DFT results

PbZrO3 in Pbam, Au on Pb's site, on the 4h site with 8 O neighbours at a mean 2.73 Å
functional: DFT-HSE06
nearest-neighbor Au-Zr distance (charge state -3): 2.98 Å
displacement of Au from the lattice site in charge state -3: 0.93 Å